DFT results

formula  system  functional  remark  Fermi level position above the Al0.25Ga0.75N VBM where the stable charge state changes between +1 and 0 [eV]
Al_Si near the interface of the SiO2-capped polar faces of Al0.25Ga0.75N  5.9 Å into the amorphous SiO2 from interface 1, the metal face, (0001), of Al0.25Ga0.75N against SiO2, at a site bonded to 4 O  HISS  one site in one model; involves a charge at which the stack's own anions bond to each other; the same calculation in HSE06 missed its lab check  0.58